optPBE-vdW gives Ga<sub>2</sub>AlAs<sub>3</sub> (space group Cmc2<sub>1</sub>, No. 36) an enthalpy of formation of -0.40 eV atom⁻¹.
HSE predicts that AgAlGeSe4 (space group I-4) has an atomic volume of 25.6 Å³/atom.